DFT results

compound	symmetry	system	functional	remark	result
W2MoSi6	Immm	-	PET-OMat-S (machine-learned potential)	-	bulk modulus 211 GPa
MgPbSeTe	No. 160	-	DFT-PBE	-	minimum optical phonon frequency ω_min at the Γ point (imaginary modes negative) 57.17 cm-1
Ca3GeS	No. 62	-	r2SCANh	-	calculated largest spacing between adjacent energy levels near the Fermi level 1.310 eV; calculated energy gap between occupied and unoccupied states 1.310 eV
PtNi3Al4(110)	No. 123	d_slab = 6.1 Å	r2SCAN+rVV10	doubtful: it includes the strain energy of another functional's geometry	specific surface energy 1.82 J/m²